With revPBE, we obtain for VTi$_{2}$C$_{2}$N(110) surface (space group I4mm, tetragonal) (4.2 Å thin film) (remark: doubtful: it includes the strain energy of another functional's geometry) a surface energy σ of 1.4 J m-2.

Calculations on SnTiTe$_{4}$(110) surface (space group Imma, orthorhombic) (8.5 Å thin film) with AM05 (remark: doubtful) yield an electron work function of 5.1 eV.

Calculations on a Mn substitutional on Fe (Mn$_{Fe}$) in CuAl2-type FeZr$_{2}$ (25% Mn doping) with GGA-PBEsol yield a near-Fermi-level density of states (DOS, window half-width ≈ 0.4 eV) of 1.143 states/eV per atom.

Calculations on Ti3CrFe4S8 (space group P-3m1) with SevenNet-l3i5 (machine-learned potential) (remark: doubtful: it relaxed to a cell whose proportions differ from the given one's by over 8%) yield a bulk modulus K of 135 GPa.

Calculations on ZrBr$_{4}$ (space group P2/c, monoclinic) with HSE06@PBE yield a calculated bandgap energy of 4.1 eV.

With LDA, we obtain for a 2D slab of MgSn$_{2}$O$_{3}$ (space group Cmme, orthorhombic) (1 ML) an ionization potential of 4.8 eV.

Calculations on ordered InSb$_{0.25}$P$_{0.75}$ (space group P$\bar{4}$3m, cubic) with GGA-PBE yield a bulk modulus K of 52 GPa.

Calculations on a Zn substitutional on Al (Zn$_{Al}$) (next to 3 As and 1 P) in ordered AlP$_{0.5}$As$_{0.5}$ (space group P3m1, trigonal) (1/18 substitution) with MACE-MPA-0 (machine-learned potential) yield a substitutional energy of 1.1 eV.